ZnInGaO4 (space group R3m), Ir on In's site, ordered model, neutral / r2SCAN meta-GGA / smallest eigenvalue of the on-site force-constant matrix of Ir: 29.6 eV/Å² / intermediate principal value of the onsite force-constant tensor Φ_ii of the iridium atom: 36.0 eV/Å² / on-site IFC of Ir (stiffest axis): 36.0 eV/Å²